## Hf3Pd12Cd (No. 123)
r²SCAN results
calculated band gap: 0.00 eV

## In4Se3S2 (No. 11)
HSEsol results
calculated band gap: 1.03 eV

## Y3NTe3 (P21/c)
r2SCANh results
calculated band gap: 1.99 eV

## Ca3Ag2Cl8 (No. 12)
r²SCAN results
calculated band gap: 3.85 eV